First-principles data

Task: estimate the r2SCAN result for a Zn atom (bonded to 4 O; 2.49 Å from the defect) at interstitial H (charge +1; as a hydroxyl; nearest metals Zn at 2.3 Å, Zn at 2.3 Å, Zn at 2.5 Å, Zn at 2.5 Å and In at 2.6 Å) in a-InZnO (In:Zn = 1:3) (remark: such values missed their lab check; a learned potential made the glass).
Answer: zinc-67 quadrupolar coupling C_Q -13.8 MHz and asymmetry parameter η of the electric field gradient tensor 0.35

Q: What does a collision-limit estimate on r2SCAN-D4//PBE0-D3(BJ) give for the gas-phase reaction MnI(CO)5 → Mn(CO)5 + I (remark: not checked against measurements)?
A: The upper-bound log10 k(p→∞) at 200 °C, with k in s⁻¹ is -5.5, the upper-bound log10 k(p→∞) at 300 °C, with k in s⁻¹ is -1.6 and the upper-bound log10 k(p→∞) at 400 °C, with k in s⁻¹ is 1.2.

Task: estimate the B2GP-PLYP-D3(BJ)//ωB97X-D3(BJ) result for the gas-phase ion-pair formation e⁻ + ZrCpH2 → ZrCpH⁺ + H⁻ + e⁻ (remark: not checked against measurements).
Answer: 0 K thermochemical limit for the reaction 8.38 eV

Task: estimate the B3LYP-D4/C-PCM with no outer waters result for aqueous [Zn(NH3)6]²⁺ (octahedral, singlet).
Answer: d(N–H) of the most positively charged hydrogen 1.023 Å, vibrational zero-point energy 591.3 kJ/mol, harmonic Zn–ligand symmetric stretching frequency 342 cm⁻¹ and zinc coordination number (CN) 6

Task: estimate the transition-state theory on optB88-vdW//r2SCAN+rVV10 result for the reaction C4H12NOSi* + H* → C4H13NOSi at a full inhibitor layer of bis(dimethylamino)dimethylsilane (bound by SiMe2(NMe2)2 + H* → SiC4H12N* + C2H7N; 3.1 per nm²) on amorphous Ta2O5 with 4.7 OH per 100 Å² of surface (1.27 nm² of surface per supercell) (remark: r2SCAN+rVV10 missed its lab check on layers' densities and losses; one patch of a glass that a learned potential made; the slab has a lower form).
Answer: forward Arrhenius activation energy at 250 °C 0.49 eV, base-10 logarithm of the forward rate constant in s⁻¹ at 250 °C 8.4, log10 of the back-reaction rate constant in s⁻¹ at 250 °C 12.7, activation energy from the local Arrhenius slope for gaseous product desorption at 250 °C 1.62 eV and log10 of the first-order rate constant for desorption of the gaseous product in s⁻¹ at 250 °C 4.2

Q: What does LAK on r2SCAN geometries give for an O atom (bonded to 1 Ga and 3 Zn at 1.84 to 2.22 Å) in glassy InGaZnO4 (melt-quench model no. 5, without defects) (remark: such values missed their lab check; a learned potential made the glass)?
A: The ¹⁷O NMR quadrupolar coupling parameter C_Q is -2.21 MHz.

Task: estimate the ωB97M-V/SMD//B3LYP-D4 result for the intermediate in the aqueous oxidation of the Si-Ge bond of SiH2(GeH3)-GeH3 (a cluster model of SiGe) by H2O2 (3 further explicit waters, etchant at 1 mol/L, multistep oxidation; at this point: adduct).
Answer: Wiberg bond index of the Si–Ge bond to the leaving group 0.94, central Si atomic charge (IAO) 0.42 e, net atomic charge of the leaving Ge from IAO population analysis 0.18 e and Wiberg bond order of the new Si–O bond 0.26

Task: estimate the transition-state theory on ωB97M-V//r2SCAN+rVV10 result for the reaction Mo(CO)6 → Mo(CO)5* + CO at a full inhibitor layer of benzotriazole (bound by benzotriazole + OH* → C6H4N3* + H2O; 2.1 per nm²), less one molecule per cell, on amorphous SiO2 with 4.1 OH per 100 Å² of surface (1.45 nm² supercell, gas pressure 10 Pa) (remark: not checked against measurements; one patch of a glass that a learned potential made; the reference layer relaxed to a lower form; the slab has a lower form; with estimated vibrations).
Answer: log10(net TOF / s⁻¹) at 150 °C, without competing reactions -8.0, log10(net TOF / s⁻¹) at 250 °C, without competing reactions -6.4 and log10(net TOF / s⁻¹) at 350 °C, without competing reactions -5.3

Task: estimate the r2SCAN + one-dimensional multiphonon theory with HSE06 coupling result for the N_i–Sb_Si center in Si-I (net magnetization 1 μB (q = +1), 0 μB (q = 0)) (remark: the carrier changes its orbital on the way; from an extrapolated curve; such values missed their lab check badly, and real capture can be far faster).
Answer: σ_p(T = 300 K) for direct multiphonon capture of a hole at a defect of charge 0 4e-16 cm²

Task: estimate the r2SCAN result for the O_i–S_Cu defect pair in Cu (space group Fm-3m, cubic) (supercell with 108 lattice sites).
Answer: pair separation r(O–S) for the most stable structure identified 3.19 Å

Q: What does B2GP-PLYP-D3(BJ)//ωB97X-D3(BJ) give for Ru(C6H6)⁻ formation through loss of neutral C6H6 in DEA to gaseous Ru(C6H6)2 (remark: not checked against measurements)?
A: The 0 K thermochemical limit for the reaction is 1.92 eV.

Task: estimate the transition-state theory on optB88-vdW//r2SCAN+rVV10 result for the reaction [C2H5S]* + MoCl5 → Cl* + [C2H5S]MoCl4 at a full inhibitor layer of ethanethiol (bound by EtSH → C2H5S* + ½ H2; 5.9 per nm²) on clean (110) surface of molybdenum (1.54 nm² supercell, gas pressure 10 Pa) (remark: not checked against measurements; each molecule is taken to wait as the bound ion; from a constrained structure, not a true saddle; the adsorbed precursor is ionized, so this holds only at about one per cell; the products lie above the transition state; the top may be a constrained point on the way into the layer; with estimated vibrations).
Answer: log10(net TOF / s⁻¹) at 250 °C, without competing reactions -3.3, log10(net TOF / s⁻¹) at 400 °C, without competing reactions 0.2 and log10(net TOF / s⁻¹) at 550 °C, without competing reactions 2.3

Q: What does HSE06+rVV10 on r2SCAN+rVV10 geometries give for isolated Zr atom on suspended pristine bilayer SiO2 (hexagonal) (remark: not checked against measurements; assumes that the spin changes freely)?
A: The trans-sheet penetration energy barrier measured from the deepest adsorption or binding site is 2.43 eV.

Q: What does LC-ωPBE-D3(BJ)/SMD//B3LYP-D4 with no outer waters give for the change from [TaO(OH)3(H2O)2] (distorted octahedron, spin multiplicity 1) to [Ta(OH)5] (trigonal bipyramid, spin multiplicity 1) in aqueous medium (atom balance closed with H2O(liq)) (remark: not checked against measurements)?
A: The standard Gibbs energy difference (products − reactants) at 25 °C is -0.5 kJ/mol.

Q: What does LAK on r2SCAN geometries give for an O atom (bonded to 2 In and 1 Zn at 1.96 to 2.09 Å) in amorphous InGaZnO_x (In/Ga/Zn molar ratio 2/1/1) (melt-quench model no. 4, without defects) (remark: such values missed their lab check; a learned potential made the glass)?
A: The ¹⁷O NMR quadrupolar coupling parameter C_Q is 4.87 MHz.

Task: estimate the r2SCAN+rVV10 result for Mg-doped layered hexagonal ZnO (58.3% of cation sites, layers held flat) (cell and ions relaxed to zero stress, single Mg28Zn20O48 SQS cell) (remark: not checked against measurements).
Answer: lattice constant a 3.459 Å and lattice constant c 4.261 Å

Task: estimate the ωB97M-V without VV10//ωB97X-D3(BJ) result for gaseous Mo(cod)(CO)2 (name: dicarbonyl(1,5-cyclooctadiene)molybdenum) (remark: not checked against measurements).
Answer: average static electronic dipole polarizability 24.6 Å3

Task: estimate the rev-vdW-DF2 result for atomic Ni adsorbed on Ni/Si-terminated NiSi(111) (remark: this method missed its lab check).
Answer: ΔE_form vs. Ni(s) -0.51 eV

Task: estimate the r2SCAN result for a vacancy of Hf in HfO2 (space group Pca21) (in its lowest form at each charge) (remark: a doubtful state; not checked against measurements).
Answer: lowest principal value of the elastic dipole tensor for q = -4, E_F = E_VBM (positive = expansive) 7.2 eV, intermediate principal value of the force dipole tensor (elastic dipole, positive for dilation of the crystal) in the -4 charge state, E_F at the valence band top 19.1 eV and P_1 in the -4 charge state for E_F = E_v (elastic dipole principal values ordered P_1 ≥ P_2 ≥ P_3, positive for dilatation of the crystal) 19.8 eV

Task: estimate the ωB97M-V//ωB97X-D3(BJ) result for VF⁺ → V⁺ + F in the gas phase (remark: not checked against measurements).
Answer: ΔE_diss(0 K) 4.86 eV

Q: What does scalar-relativistic r2SCAN give for a pair of neutral He and Re atoms in vacuum (lowest-energy electronic state found)?
A: The energy spacing of the two most stable electronic configurations identified at an interatomic distance of 0.4 Å is 0.16 eV, the energy spacing of the two most stable electronic configurations identified at an interatomic distance of 0.45 Å is 0.09 eV, the energy spacing of the two most stable electronic configurations identified at an interatomic distance of 0.5 Å is 0.10 eV, the energy spacing of the two most stable electronic configurations identified at an interatomic distance of 0.6 Å is 0.44 eV, the energy spacing of the two most stable electronic configurations identified at an interatomic distance of 0.7 Å is 0.47 eV and the energy spacing of the two most stable electronic configurations identified at an interatomic distance of 0.8 Å is 0.32 eV.

Task: estimate the HSE06 result for Si_N in wurtzite GaN (space group P6_3mc, hexagonal) (chemical potentials referenced to the elemental phases) (remark: not checked against measurements).
Answer: defect formation energy at mid-gap 6.12 eV, most stable charge state with the Fermi level at midgap 0.00 e, formation energy in the +3 charge state with the Fermi level at the valence band maximum 3.22 eV, formation energy in the +1 charge state with the Fermi level at the valence band maximum 4.91 eV, formation energy in the 0 charge state with the Fermi level at the valence band maximum 6.12 eV and formation energy in the -1 charge state with the Fermi level at the valence band maximum 7.85 eV

Task: estimate the PBE0-D3(BJ) result for the gas-phase reaction WEt5 → WHEt4 + C2H4 (remark: not checked against measurements).
Answer: enthalpy change of the reaction at 298 K 102.4 kJ/mol and reaction entropy change at 298 K, 1 bar 153 J/(mol K)

Q: What does LDA + Landauer transport give for the Mn impurity in a Σ7 [-111](321) symmetric tilt boundary of FCC Ir (Ir-site substitution, solute areal density 1.21 nm⁻²) (remark: the same calculation in r2SCAN missed its lab check on pure metals' clean boundaries; what a magnetic solute adds depends strongly on the functional; may not be converged)?
A: The excess specific resistance relative to the clean boundary is 0.029 fΩ m², the area-normalized resistance is 0.743 fΩ m², the average electron reflection coefficient is 60.1 % and the Landauer conductance per unit cross-sectional area is 0.8087 ×10¹⁵ S/m².